DFT results

crystal & symmetry & case & functional & remark & result \\
\hline
LuFeNS & P4/mmm & - & DFT (PBEsol) & not the ground state & D(E) averaged from about 0.2 eV below to about 0.2 eV above E$_{F}$ 0.908 states/eV per atom; average electron speed at the Fermi level 2.791 10⁵ m/s; spin polarisation in the vicinity of the Fermi level -66.84 %; modulus of rigidity (Hill average) 76.09 GPa; VRH-averaged elastic modulus E 191.2 GPa; second-order elastic constant C$_{11}$ 304.0 GPa \\
Nb4W2CoNi & R-3m & +1% biaxial strain in the (0001) plane & r2SCAN+rVV10 & - & D(E) averaged from about 0.2 eV below to about 0.2 eV above E$_{F}$ 0.824 states/eV per atom; spin polarisation in the vicinity of the Fermi level 2.86 %; largest single-site spin moment (m$_{max}$) 1.655 μB \\